At the PET-OMAD-S (machine-learned potential) level, GaIn2As2Sb (I-4m2) shows an average volume per atom of 28.3 Å^3/atom.
According to LAK, rhombohedral ordered KBa0.5Sr0.5I3 (#146) has a CBM effective mass of 0.36 mₑ.
According to PET-MAD-S 1.6 (machine-learned potential), Mg2Zn3S3Se2 (R3m) has a minimum optical phonon frequency ω_min at the Γ point (imaginary modes negative) of 39.51 cm⁻¹.
According to LDA, tetragonal Ag2 Pb1 S4 Sr1 (#121) has an E_form of -0.81 eV atom⁻¹.
According to SOGGA, tetragonal C1 In1 Lu1 Ti2 (#123) has a C33 of 286.3 GPa, a C44 of 77.26 GPa, a ν_VRH of 0.207, an isotropic aggregate V_P of 5.747 km s⁻¹, a transverse elastic wave velocity in the polycrystal of 3.493 km s⁻¹ and a Debye characteristic temperature from elastic data of 450.2 K.
At the DD-RSH-CAM level, monoclinic Na1 Rb1 S2 Zn1 (#15) shows a computed E_g of 4.53 eV.
According to r²SCAN, RbK2OCl (P4/mbm) has a harmonic average of the effective mass of holes over crystal directions of 1.245 mₑ, an arithmetic mean of the Voigt and Reuss shear moduli of 11.64 GPa, a Hill-averaged Young's modulus of 29.54 GPa, a C11 of 32.67 GPa and a C12 of 14.67 GPa.
According to GGA-PBEsol, Mg4SeTe3 (Cmmm) has a compression modulus of 53 GPa.
According to GGA-PBEsol, monoclinic ordered CaIn2Si0.5Ge1.5 (#8) has a compression modulus of 51 GPa.
According to GGA-PBEsol, monoclinic ordered Sn0.25Si0.25Ge0.5 (#6) (uniaxially strained by +1% along [010]) (remark: without LO-TO splitting) has a top zone-centre optical mode of 374 cm⁻¹.
According to LDA, monoclinic S4 Se2 V1 Zr2 (#12) has an electronic DOS in a window of about ±0.4 eV centered on the Fermi energy of 0.492 states/eV per atom, a spin polarization near the Fermi level of 64.75 % and a maximum local spin moment of 0.986 μ_B.
At the GGA-PBEsol level, tetragonal Ga3 Mg1 Y4 (#123) shows an average volume per atom of 22.7 Å^3/atom.
At the HISS level, trigonal Hg4 Se5 Te1 Zn2 (#156) ((10-10) in-plane biaxial strain of +1%) shows an average volume per atom of 28.0 Å^3/atom.
At the mBEEF level, Cs2MgCdBr6 (Fm-3m) shows a CBM effective mass of 0.27 mₑ.
At the HISS level, tetragonal ordered Sn0.5Ge0.5As (#122) (remark: doubtful: it relaxed to a cell whose proportions differ from the given one's by over 8%) shows an electronic DOS in a window of about ±0.2 eV centered on the Fermi energy of 0.096 states/eV per atom.
According to HSE, Y2IrSi (Amm2) (+2% uniaxial strain along [001], other dimensions held) has a computed E_g of 0.00 eV.
According to rVV10, tetragonal Si1 Y1 Zn1 (#109) has an average volume per atom of 20.0 Å^3/atom.
According to GGA-PBEsol, monoclinic Cr1 Li2 S4 Ti1 (#10) (remark: without LO-TO splitting) has a top zone-centre optical mode of 379 cm⁻¹.
According to HSE, Ca3Cu2Zn2P4 (P-3m1) has a computed E_g of 0.77 eV.
At the PET-OMat-S (machine-learned potential) level, cubic Al3 Au4 Sn1 (#229) shows an E_form of -0.12 eV atom⁻¹.
At the r²SCAN level, monoclinic Ga2 Sb1 Se2 Te2 (#8) shows an E_form of -0.31 eV atom⁻¹.
At the r²SCAN level, orthorhombic Al2 Ca2 In1 (#71) (lattice fixed to that of Ca2Zn2In) shows a resistivity ρ at 300 K of 25.1 μΩ cm.
At the HSE level, monoclinic Cd1 Hg2 S5 Se1 Zn3 (#8) ((001) in-plane biaxial strain of +2.4%) shows a minimum optical phonon frequency ω_min at the Γ point (imaginary modes negative) of 22.44 cm⁻¹.
At the HSE level, tetragonal In1 Rb2 Sr1 (#123) (lattice fixed to that of Ba2SrIn) (remark: doubtful) shows an electronic DOS in a window of about ±0.2 eV centered on the Fermi energy of 1.193 states/eV per atom and a mean Fermi velocity ⟨v_F⟩ of 2.314 10⁵ m/s.
According to GGA-PBEsol, γ''-NbNi3 has a phonon-limited basal-plane resistivity at 300 K of 9.071 μΩ cm, a phonon-limited electrical resistivity ρ_c at 300 K of 16.95 μΩ cm, an electron-phonon interaction constant lambda of 0.168 and an electron mean free path at 300 K of 13.20 nm.
According to optPBE-vdW, monoclinic Al1 Cu2 Mg1 (#12) has an electronic DOS in a window of about ±0.4 eV centered on the Fermi energy of 0.256 states/eV per atom.
According to HSE, MgGa2As2O7 (R32) has an E_form of -1.72 eV atom⁻¹.
At the MACE-MPA-0 (machine-learned potential) level, monoclinic Ca6 O2 Se3 (#12) shows an E_form of -2.02 eV atom⁻¹.
According to r2SCAN+D3(BJ), trigonal Se (#152) ((0001) in-plane biaxial strain of +1.5%) has an E(ε) − E(0) of 0.538 meV per atom and a mean in-plane stress σ_∥ (positive = tensile) of 0.275 GPa.
According to LDA, Ni2CuIn (Fm-3m) has an E_form of -0.09 eV atom⁻¹.
At the SCAN+rVV10 level, orthorhombic ordered In0.25Ga0.5Al0.25As (#38) shows an average volume per atom of 23.9 Å^3/atom.
According to TM, MgIr2Ga (P4/mmm) has an electronic DOS in a window of about ±0.2 eV centered on the Fermi energy of 0.266 states/eV per atom.